Calculated properties

When gaseous MnOBr2 (name: dibromooxomanganese) is calculated with binary-encounter-Bethe (BEB) theory on G0W0 levels//ωB97X-D3(BJ) (remark: not checked against measurements), the total electron-impact ionization cross section at 12 eV is 0.328 Å², the total electron-impact ionization cross section at 15 eV is 2.14 Å², the total electron-impact ionization cross section at 20 eV is 5.17 Å², the total electron-impact ionization cross section at 30 eV is 8.99 Å², the total electron-impact ionization cross section at 50 eV is 12.0 Å² and the total electron-impact ionization cross section at 70 eV is 12.6 Å².

We ran r2SCAN-D4//ωB97X-D3(BJ) on the gas-phase dissociative electron attachment e⁻ + Mg(OH)(dmap) → Mg(dmap) + OH⁻ (dmap: 1-dimethylamino-2-propoxo) (remark: not checked against measurements) and found that its thermochemical threshold energy at 0 K is 3.11 eV.

We ran ωB97X-V on the product-complex minimum on the gas-phase potential energy surface for the protolysis Mo(CH3O)2F4 + CH3OH → Mo(CH3O)3F3 + HF (singlet spin state) and found that its total Hirshfeld charge on the first reactant's atoms is -0.11 e.

We ran r2SCAN+rVV10 on the band of the Si-O stretch of OH bonded to Hf and Si (mixed with the bend of OH bonded to Si; motion of the slab's own bonds; 2 modes per cell) at the reacting site after the step O-HfCl3* + H2 → O-HfHCl2* + HCl (earlier: HfCl4 binds at O-H and loses Cl as HCl) on α-cristobalite SiO2(101) surface with 4.9 single silanol groups per nm² (1.6 nm² supercell) (remark: such values missed their lab check in r2SCAN+rVV10; the product may have lower forms; less sure, as it couples to atoms that were held) and found that its harmonic wavenumber (intensity-weighted mean) is 851 cm-1.